{"formula": "Ru3YB2", "sg": "P6/mmm", "case": "gap: HSE06", "xc": "Meep, on r2SCAN", "mask's best-focus shift between two pitches [nm]": 6.0, "contrast of the reticle's dense line/space pattern [%]": 97.5}
{"formula": "Pr2MgGeO6", "sg": "P21/c", "case": "temperature: 300, grain: 20", "xc": "Boltzmann equation in r2SCAN", "mean κ_lat at T = 300 K obtained by solving the phonon Boltzmann equation with r2SCAN force constants [W/m-K]": 5.66, "smallest principal value of the lattice thermal conductivity tensor at 300 K from the Boltzmann transport equation with r²SCAN [W/m-K]": 4.96, "κL anisotropy (max/min) at 300 K from the r²SCAN phonon BTE": 1.34, "average phonon linewidth-to-frequency ratio at 300 K from the Boltzmann transport equation with r2SCAN [%]": 2.40, "proportion of κL due to wave-like phonon tunnelling at 300 K (Boltzmann equation, r2SCAN) [%]": 8.00, "r²SCAN κl,avg at T = 300 K and grain size d = 20 nm [W/m-K]": 2.15}
{"formula": "Sn2Ca3O7", "sg": "Cmc21", "xc": "DFT (r2SCAN)", "volume per atom [Å³ per atom]": 13.0}
{"formula": "Sn4InAg3Ba2", "sg": "P-4m2", "case": "(1 1 2) surface plane", "xc": "DFT (r2SCAN)", "electron work function [eV]": 3.74}
{"formula": "double perovskite barium zinc tungstate", "case": "wavelength: 589", "xc": "HSE06 with independent particles, at long wavelengths", "independent-particle refractive index n(λ → ∞) from the HSE06 band structure": 2.09, "HSE06 independent-particle birefringence in the long-wavelength limit": 0.000}
{"formula": "Rh2Sr3O7", "sg": "I4/mmm", "xc": "r2SCAN, from the Fermi surface", "average Drude plasma frequency [eV]": 2.99}
{"formula": "HfHoB4", "sg": "P6/mmm", "xc": "DFT (r2SCAN)", "electron–phonon coupling constant times mean square phonon energy in r2SCAN [meV²]": 799, "ω_log (r2SCAN) [meV]": 37.9}
{"formula": "half-Heusler NbRuSb", "sg": "F-43m", "xc": "r2SCAN+rVV10", "maximum phonon frequency ω_max at the Gamma point (no NAC) [cm⁻¹]": 233, "frequency of the most intense Raman mode in the 120–400 cm⁻¹ range [cm⁻¹]": 191, "Raman efficiency of the most intense line between 120 and 400 cm⁻¹ [10⁻⁹ per cm and steradian]": 9658.5, "area of the most intense Raman band in the 120–400 cm⁻¹ range as a percentage of the full-spectrum area [%]": 78, "Raman efficiency summed over all non-longitudinal modes between 120 and 400 cm⁻¹ [10⁻⁹ per cm and steradian]": 12354.7}
{"formula": "half-Heusler SnAuSc", "xc": "PBEsol, with HSE06's band energies", "relative contribution of acoustic modes to the resistivity of holes, to the nearest 5% [%]": 25, "hole momentum relaxation time [fs]": 190, "hole mobility along the highest-mobility axis (full matrix elements) [cm² V⁻¹ s⁻¹]": 720, "absolute value of the Seebeck coefficient S at p = 10¹⁸ cm⁻³ (p-type, same model) [μV K⁻¹]": 420, "m*_DOS,h (HSE06 bands) [m₀]": 0.80, "μ(m*_DOS/m0)^(3/2) for holes [cm² V⁻¹ s⁻¹]": 520}
{"formula": "defect chalcopyrite In2HgTe4", "sg": "I-4", "case": "temperature: 300", "xc": "DFT (PBEsol)", "lattice thermal conductivity along the most conductive direction at 300 K from the Boltzmann transport equation with PBEsol [W/m-K]": 1.34, "κl,avg (300 K, isotopically pure, BTE, PBEsol) [W/m-K]": 1.35, "four-phonon scattering fraction for heat-carrying phonons at 300 K (BTE, PBEsol) [%]": 17.3, "Λ50 (PBEsol phonon BTE, 300 K) [nm]": 37.6, "κL along a at 300 K (PBEsol, phonon BTE) [W/m-K]": 1.34, "lattice thermal conductivity along the b axis at 300 K from the Boltzmann transport equation with PBEsol [W/m-K]": 1.34}
{"formula": "strontium thioaluminate", "sg": "Cccm", "xc": "DFT (r2SCAN)", "modulus of rigidity [GPa]": 25, "Young's modulus (Y) [GPa]": 63}
{"formula": "ordered Ge0.25Si0.75", "sg": "P-4m2", "xc": "G0W0 from r2SCAN, with spin-orbit coupling where it matters, averaged at 300 K, over all directions", "G0W0 avg. electron mass m* [m₀]": 0.38}
{"formula": "chalcopyrite silver aluminum diselenide", "xc": "r2SCANh", "ΔHf [eV atom⁻¹]": -0.79}
{"formula": "RhBiSr2O6", "sg": "C2/m", "case": "(3 1 -1) surface plane", "xc": "DFT (r2SCAN)", "surface energy σ [J/m^2]": 0.97}
{"formula": "K4Nb15O24", "sg": "C2/m", "xc": "DFT (r2SCAN)", "ΔHf [eV atom⁻¹]": -2.49}
{"formula": "SnAgLu", "sg": "P-62m", "xc": "Eliashberg theory (on r2SCAN's linear response, with PBEsol's spin-orbit correction)", "r2SCAN electronic specific heat coefficient γ, including any spin-orbit correction [mJ/(mol K²)]": 0.99, "anisotropic Eliashberg Tc (r2SCAN, with any spin-orbit correction) [K]": 0.0, "electron-phonon coupling constant λ": 0.12, "r2SCAN-based isotropic Migdal–Eliashberg critical temperature corrected for spin-orbit interaction where applicable [K]": 0.0, "λ⟨ω²⟩ (r2SCAN, with any SOC correction) [meV²]": 18, "logarithmic average phonon frequency ω_log [meV]": 9.8}
{"formula": "AlFe14Mn", "sg": "Cmmm", "case": "(1 0 1) surface plane", "xc": "DFT (r2SCAN)", "surface energy σ [J/m^2]": 2.48}
{"formula": "LiBa2RuO6", "sg": "Fm-3m", "xc": "DFT (r2SCAN)", "mass density [g/cm³]": 6.07, "E_compound − E_competing phases [meV per atom]": -4, "E_coh [eV atom⁻¹]": 4.99, "total DOS at the Fermi energy [per eV per atom]": 0.36}
{"formula": "Mg3TeSe2", "sg": "Cc", "xc": "r2SCAN+rVV10", "lattice thermal conductivity along the most conductive direction at 300 K (BTE, r2SCAN) [W/m-K]": 10.27}
{"formula": "Al3Sc2", "sg": "Fdd2", "xc": "DFT (r2SCAN)", "incompressibility [GPa]": 83}
{"formula": "CuGa3P2Se2", "sg": "P-4m2", "case": "(001) surface", "xc": "DFT (r2SCAN)", "E_vac − E_VBM [eV]": 5.92}
{"formula": "Ga2FeMn", "sg": "I4/mmm", "case": "(2 1 3) surface plane", "xc": "r2SCAN+rVV10", "electron work function [eV]": 4.42}
{"formula": "In3ScS6", "sg": "R3", "xc": "hybrid DFT (HSE06)", "Raman scattering efficiency of the strongest peak above 50 cm⁻¹ (HSE06) [10⁻⁹ per cm and steradian]": 388.7, "total Raman dS/dΩ (HSE06, non-LO modes with ω > 50 cm⁻¹) [10⁻⁹ per cm and steradian]": 2025.4, "area of the dominant Raman line normalised to that of the whole spectrum, from the HSE06 hybrid functional [%]": 19, "highest Γ-point phonon frequency without LO–TO splitting (HSE06) [cm⁻¹]": 340}
{"formula": "MoHg3O6", "sg": "P-1", "case": "wavelength: 250, thickness: 2000, diameter: 50, bias: 3, gap: HSE06, bands: semilocal", "xc": "HSE06, with r2SCAN's spin-orbit correction", "calculated photodiode band gap [eV]": 2.43}